DFT results

The etch step (*GeCl)(*Si)2SiCl + Cl2(g) → (*Si)2SiCl2 + *GeCl2 (Cl2 breaking the Si-Ge dimer bond) on Si0.5Ge0.5(100)-(2×1), with one Cl on each dimer atom (at the Si that starts bonded to Cl at 2.05, Si at 2.34, Si at 2.36 and Ge at 2.47 Å, whose 2.47 Å bond breaks, 1.22 nm² cell) was studied in HSE06-D3(BJ)//r²SCAN+rVV10 (remark: a state is metallic, and so sensitive to the k-mesh; its electronic state is in doubt; its k-points omit Γ, so the gap may be too wide; one random arrangement of the alloy), where its computed thin-slab band gap including surface states at the transition state equals 0.00 eV.

The reaction O-H* + Y(MeCp)3 → O-Y(MeCp)2* + MeCpH (first ligand exchange) on hydroxylated α-phase Al₂O₃(0001) at 15.3 bridging OH per nm² (cell area 1.37 nm²) was studied in HSE06-D3(BJ)//r²SCAN+rVV10, where its computed electronic gap of the thin slab model with its surface states prior to the reaction step equals 5.60 eV, its vacuum-aligned highest occupied eigenvalue of the initial slab equals -6.36 eV, its lowest unoccupied eigenvalue of the slab prior to the step (E_vac = 0) equals -0.76 eV, its computed band gap of the thin slab at the transition state (surface states included) equals 4.20 eV, its computed energy gap of the reacted thin slab including surface states once any gaseous product has left equals 3.70 eV and its position of the slab's highest filled level on the vacuum scale following the reaction and release of any volatile product equals -5.24 eV.